Simulation summary

With r2SCAN+rVV10, we obtain for Nb₂AlC(0001) (P6₃/mmc) with a Hf₃Te₂(001) (I4/mmm) overlayer an ideal work of separation of 2.21 J m-2, a d_min (film–substrate) of 2.74 Å and a work function of Hf₃Te₂ minus that of Nb₂AlC of -0.687 eV.
With r2SCAN+rVV10, we obtain for PdCoO₂(011̄5) (R3̄m) with a CuAl₂(110) (I4/mcm) overlayer an ideal work of separation of 3.84 J m-2, a d_min (film–substrate) of 1.76 Å and a work function of CuAl₂ minus that of PdCoO₂ of 0.186 eV.